Calculated properties

crystal; symmetry; method; bulk modulus [GPa]
YPt; Pm-3m; r2SCAN meta-GGA; 121
Mn6RhSi; Fm-3m; r2SCAN meta-GGA; 62